Crystal	Space group	Case	Theory	Remark	Result
α-NiS	P6_3/mmc, No. 194	+3.6% shear strain between [11-20] and [1-100]	PBE	-	density of states within about 0.2 eV of the Fermi level 0.652 states/eV per atom; mean Fermi velocity 3.267 10⁵ m/s; energy relative to the unstrained cell 0.949 meV/atom; shear stress 0.703 GPa
MoTaS4	P-6m2	-	LDA	-	density of states within about 0.2 eV of the Fermi level 0.397 states/eV per atom
RuCoSi4	P4/mmm	-	r²SCAN	-	density of states within about 0.2 eV of the Fermi level 0.388 states/eV per atom
AlGa	R-3m, No. 166	-2% biaxial strain in the (0001) plane	rSCAN	-	density of states within about 0.2 eV of the Fermi level 0.374 states/eV per atom
Al2CoRu	Fm-3m, No. 225	-	LDA	doubtful	density of states within about 0.2 eV of the Fermi level 0.538 states/eV per atom
MoNbSe2S2	P3m1, No. 156	-1.5% uniaxial strain along [1-100]	LDA	-	density of states within about 0.2 eV of the Fermi level 0.471 states/eV per atom
Pt4GeSi3	Pm	+1.6% uniaxial strain along [010]	PBE	-	density of states within about 0.2 eV of the Fermi level 0.245 states/eV per atom; energy relative to the unstrained cell 1.575 meV/atom; uniaxial stress, positive in tension 1.946 GPa
SnCa2Sb	Amm2, No. 38	+2.4% biaxial strain in the (010) plane, other dimensions held	LDA	-	density of states within about 0.2 eV of the Fermi level 0.595 states/eV per atom; mean Fermi velocity 4.823 10⁵ m/s; mean in-plane stress, positive in tension 2.195 GPa
hcp Ag	-	-0.5% uniaxial strain along [0001]	PBE	-	density of states within about 0.2 eV of the Fermi level 0.295 states/eV per atom; energy relative to the unstrained cell 0.173 meV/atom; uniaxial stress, positive in tension -0.579 GPa
Ta2SiGe	Pmmm, No. 47	-	PBE+SOC	-	density of states within about 0.2 eV of the Fermi level 0.437 states/eV per atom; mean Fermi velocity 7.394 10⁵ m/s
NiRu3Si4	Pm, No. 6	-	LDA (VWN)	-	density of states within about 0.2 eV of the Fermi level 0.417 states/eV per atom
AlNaSi	P4/nmm, No. 129	-1% biaxial strain in the (110) plane	PBE	-	density of states within about 0.2 eV of the Fermi level 0.136 states/eV per atom; energy relative to the unstrained cell 1.122 meV/atom; mean in-plane stress, positive in tension -0.730 GPa